crystal  case  theory  remark  binding energy of the Cu 2p3/2 photoemission line (zero at the Fermi level, calibrated using one measured line) [eV]  copper 2p3/2 core-electron binding energy shift (ΔCEBE) from the same level in the substrate [eV]
adsorbate-free Cu(100)  surface Cu atom (bonded to 8 Cu, and to B and Cl of the adsorbate; 0.1 Å above the adsorbate-free surface's top heavy atom; one of 2 alike) beside intact adsorbed BCl3, adsorbed at a surface density of 0.99 × 10¹⁴ per cm²  PBEsol ΔSCF on r2SCAN+rVV10 geometries  its lab check passed, but had no case like this  932.79  -0.02